Computed values

methyl-functionalized amorphous SiO2 (model of SiOCH) with 2.8 Si-CH3/nm² and 1.4 OH/nm², reaction [C4H12NSi]* + Ru(C6H6)(chd) → [C4H12NSi]Ru(C6H6)* + chd (Ru(C6H6)(chd) = (benzene)(1,3-cyclohexadiene)ruthenium) at a full inhibitor layer of bis(dimethylamino)dimethylsilane (bound by SiMe2(NMe2)2 + H* → SiC4H12N* + C2H7N; 0.7 per nm²), 1.45 nm² cell, gas at 10 Pa
functional: transition-state theory on optB88-vdW//r²SCAN+rVV10
remark: not checked against measurements; from a constrained structure, not a true saddle; one patch of a glass that a learned potential made; the products lie above the transition state; the slab may have a lower form; with estimated vibrations
log10 of the net rate per site in s⁻¹, ignoring competing reactions (150 °C): -20.9
log10 of the net rate per site in s⁻¹, ignoring competing reactions (250 °C): -17.2

bare TiN(100) surface, reaction GaCl3 → GaCl2* + Cl* at a full inhibitor layer of aniline (bound by aniline → C6H6N* + ½ H2; 4.5 per nm²), less one molecule per cell,, 1.78 nm² cell, gas at 10 Pa
functional: transition-state theory on r²SCAN+rVV10
remark: not checked against measurements; from a constrained structure, not a true saddle; no saddle was found; with estimated vibrations
log10 of the net rate per site in s⁻¹, ignoring competing reactions (150 °C): 4.3
log10 of the net rate per site in s⁻¹, ignoring competing reactions (250 °C): 4.2
log10 of the net rate per site in s⁻¹, ignoring competing reactions (350 °C): 4.2

amorphous HfO2 with 6.7 OH/nm², reaction O-H* + HfCl4 → O-HfCl3* + HCl at a full inhibitor layer of pinacolborane (bound by HBpin + H* → BC6H12O2* + H2; 3.3 per nm²), less one molecule per cell,, 1.19 nm² cell, gas at 10 Pa
functional: transition-state theory on r²SCAN+rVV10
remark: not checked against measurements; from a constrained structure, not a true saddle; one patch of a glass that a learned potential made; the rate leaves out the wait in a deeper state, so may be far too fast; the top may be a constrained point on the way into the layer; with estimated vibrations
log10 of the net rate per site in s⁻¹, ignoring competing reactions (150 °C): 4.2
log10 of the net rate per site in s⁻¹, ignoring competing reactions (250 °C): 4.0
log10 of the net rate per site in s⁻¹, ignoring competing reactions (350 °C): 3.8

bare Cu(110), reaction C4H9S* → C4H8 + SH* at a full inhibitor layer of butanethiol (bound by BuSH → C4H9S* + ½ H2; 5.6 per nm²), 1.08 nm² cell
functional: transition-state theory on r²SCAN+rVV10
remark: this method missed its lab check on layers' densities and losses; a surface atom is also pulled from its site; other bonds change too; with estimated vibrations
log10 of the net rate per site in s⁻¹, ignoring competing reactions (150 °C): -4.6
log10 of the net rate per site in s⁻¹, ignoring competing reactions (250 °C): -1.1
log10 of the net rate per site in s⁻¹, ignoring competing reactions (350 °C): 1.2
log10 of the net rate per site in s⁻¹, ignoring competing reactions (450 °C): 2.9

clean (110) surface of tungsten, reaction HfCp2Cl2 → C10H9Cl2Hf* + H* (by C-H scission; HfCp2Cl2 = dichlorobis(cyclopentadienyl)hafnium) at a full inhibitor layer of aniline (bound by aniline → C6H6N* + ½ H2; 2.7 per nm²), 1.48 nm² cell, gas at 10 Pa
functional: transition-state theory on rev-vdW-DF2//r²SCAN+rVV10
remark: not checked against measurements; assumes that the H is carried off; with estimated vibrations
log10 of the net rate per site in s⁻¹, ignoring competing reactions (150 °C): -12.0
log10 of the net rate per site in s⁻¹, ignoring competing reactions (250 °C): -10.1
log10 of the net rate per site in s⁻¹, ignoring competing reactions (350 °C): -8.7

bare Ru(10-10), reaction [C6H5N]H* + MoO2Cl2 → [C6H5N]MoOCl2(OH)* at a full inhibitor layer of aniline (bound by aniline → C6H6N* + ½ H2; 3.3 per nm²), 0.92 nm² cell, gas at 10 Pa
functional: transition-state theory on rev-vdW-DF2//r²SCAN+rVV10
remark: not checked against measurements; an unconfirmed saddle; its electronic state is in doubt; r2SCAN+rVV10's magnetism here may be an artefact; the product can fall back, so it assumes a further step that takes 1 s; with estimated vibrations
log10 of the net rate per site in s⁻¹, ignoring competing reactions (250 °C): -7.0
log10 of the net rate per site in s⁻¹, ignoring competing reactions (400 °C): -8.5
log10 of the net rate per site in s⁻¹, ignoring competing reactions (550 °C): -9.4